Calculated properties

PET-OMAD-S (machine-learned potential) run on SnCuY2 [P4/mmm, no. 123] finished: Hill shear modulus = 29.60 GPa, polycrystalline Young's modulus (Hill) = 77.37 GPa, c11 = 100.5 GPa, c12 = 32.05 GPa, c13 = 61.63 GPa, c33 = 97.87 GPa
PET-MAD-S 1.6 (machine-learned potential) run on Li2AuZr [Pmm2, no. 25] (remark: doubtful: it relaxed to a cell whose proportions differ from the given one's by over 8%) finished: Hill shear modulus = 23.59 GPa, polycrystalline Young's modulus (Hill) = 60.19 GPa, ν (Hill average) = 0.276, longitudinal sound speed in the polycrystalline material = 3.339 km s⁻¹, aggregate shear-wave velocity V_S = 1.858 km s⁻¹, Debye temperature from elastic wave velocities = 233.5 K
PET-MAD-S 1.6 (machine-learned potential) run on ordered RuGe0.2Si0.8 [P4/mmm, no. 123] finished: Hill shear modulus = 124.0 GPa, polycrystalline Young's modulus (Hill) = 313.6 GPa, c11 = 435.2 GPa, c12 = 117.3 GPa, c13 = 117.6 GPa, c33 = 424.0 GPa
hybrid DFT (HSE06) run on Gd2Si2O7 [C2/m, no. 12] finished: Hill shear modulus = 58.13 GPa, polycrystalline Young's modulus (Hill) = 153.5 GPa, highest spin magnetic moment among all atomic sites = 6.933 Bohr magnetons, ν (Hill average) = 0.320, longitudinal sound speed in the polycrystalline material = 6.378 km s⁻¹, aggregate shear-wave velocity V_S = 3.280 km s⁻¹